Calculated properties

A free-standing 2D crystal of GaBi3Te6 was studied in DFT (PBEsol), where its E_vac − E_VBM equals 5.24 eV.

Within HSE06@PBE, a free-standing 2D crystal of WSeTe (under an in-plane biaxial strain of +1.6%) (remark: doubtful) is found to have an E_vac − E_VBM of 5.50 eV.

A free-standing 2D crystal of ordered W0.5Mo0.5S2 was studied in r2SCAN meta-GGA, where its E_vac − E_VBM equals 5.89 eV.

Within r2SCAN meta-GGA, a free-standing 2D crystal of Sn2MgO3 (+2% uniaxial strain along the shortest lattice vector) is found to have an E_vac − E_VBM of 5.13 eV.

Within WC, a free-standing 2D crystal of GeTe (under an in-plane biaxial strain of +2%) is found to have an E_vac − E_VBM of 4.37 eV.

Within HSE03, a free-standing 2D crystal of Sc2Se2Te (under an in-plane biaxial strain of -0.75%) (remark: doubtful) is found to have an E_vac − E_VBM of 5.70 eV.

A free-standing 2D crystal of Zn2NBr (under an in-plane biaxial strain of -2%) was studied in PBEsol+SOC (remark: doubtful), where its E_vac − E_VBM equals 4.11 eV.

A sheet of BiSbSeTe2 was studied in r2SCAN+D3(BJ) (remark: doubtful), where its E_vac − E_VBM equals 5.24 eV.

Within HSE03, a free-standing 2D crystal of BiSnSbSe4 (remark: doubtful) is found to have an E_vac − E_VBM of 5.73 eV.

Within DFT (PBEsol), a free-standing 2D crystal of GaCrS2Cl2 (using the CrGaS2Br2 cell parameters) (remark: doubtful) is found to have an E_vac − E_VBM of 6.10 eV.

Within DFT (PBEsol), a free-standing 2D crystal of ZnGeI6 is found to have an E_vac − E_VBM of 5.99 eV.

Within DFT-LDA, a free-standing 2D crystal of SnGeBi4Te8 (uniaxially strained in-plane by +3%, normal to a shortest lattice vector) is found to have an E_vac − E_VBM of 5.29 eV.

Within DFT-LDA, a free-standing 2D crystal of MoTe2 is found to have an E_vac − E_VBM of 5.07 eV.

A free-standing 2D crystal of GeSe was studied in HSE06 hybrid DFT, where its E_vac − E_VBM equals 4.41 eV.

A free-standing 2D crystal of SnS (+3.2% uniaxial strain along the shortest lattice vector) was studied in HSE06 hybrid DFT (remark: doubtful: the k-points may have missed a band edge, or a crossing of bands), where its E_vac − E_VBM equals 4.73 eV.

Within r2SCAN meta-GGA, a free-standing 2D crystal of ordered MoSe0.5Te1.5 (ΔL/L0 = +1% along the in-plane direction orthogonal to a shortest lattice vector, other dimensions clamped) (remark: doubtful) is found to have an E_vac − E_VBM of 4.94 eV.

Within HSEsol, a free-standing 2D crystal of In2Sb2S3Te3 (remark: doubtful: the k-points may have missed a band edge, or a crossing of bands) is found to have an E_vac − E_VBM of 5.35 eV.

Within DFT (PBEsol), a free-standing 2D crystal of Sb2Te3 is found to have an E_vac − E_VBM of 4.95 eV.

A sheet of CdSe was studied in DFT (PBEsol), where its E_vac − E_VBM equals 5.05 eV.

Within SCAN, a sheet of TlI (+3% biaxial strain in its plane) is found to have an E_vac − E_VBM of 5.73 eV.

Within SCAN, a free-standing 2D crystal of InSb3Te6 (remark: doubtful) is found to have an E_vac − E_VBM of 5.14 eV.

A free-standing 2D crystal of BiSc2SbSe4Te2 (under an in-plane biaxial strain of +2%) was studied in DFT (PBEsol) (remark: doubtful), where its E_vac − E_VBM equals 4.75 eV.

A sheet of GaTe (-2% biaxial strain in its plane) was studied in DFT (PBEsol), where its E_vac − E_VBM equals 5.23 eV.

A free-standing 2D crystal of GeBi2Te4 (under an in-plane biaxial strain of +0.5%) was studied in DFT (PBE) (remark: doubtful), where its E_vac − E_VBM equals 4.64 eV.